Computed values

crystal	symmetry	system	functional	calculated band gap [eV]
BaLaRu2Ge2	P4mm, #99	-	r²SCAN+SOC	0.00
SrScF5	P-1, #2	on the lattice of SrAuF5	GW (G0W0@HSE06)	8.81
Mg3Cd2ZnS6	P3m1, #156	-	DFT-r2SCAN	2.25
Sr4SbBiO	I4mm, #107	-	r²SCAN+D3(BJ)	1.36
Ba2Bi2O2S3	C2/m, #12	-0.75% biaxial strain in the (100) plane	r²SCAN0	3.12
Hf4InAl	P-6m2, #187	-	DFT-r2SCAN	0.00
ScInCO	R-3m	-	DFT (LDA)	0.00
SrMg5	P6/mmm, #191	on the lattice of SrIn5	DFT-HSE06	0.00